| crystal | theory | remark | result |
|---|---|---|---|
| Si–B–Y–O–N glass (25.7 at.% Si, 11.4 at.% B, 2.4 at.% Y, 37.5 at.% O and 23 at.% N) | r2SCAN+rVV10 | a learned potential made the glass | specific heat capacity in the harmonic approximation at 500 K 0.958 J/(g K); specific heat capacity in the harmonic approximation at 600 K 1.03 J/(g K) |
| Mg–Si–Sc–O glass (15.3 at.% Mg, 14.1 at.% Si, 10.9 at.% Sc and 59.8 at.% O) | a learned potential | - | density ρ 2.997 g/cm3; atomic number density 81.583 atoms/nm³; mean cation coordination number 4.839 |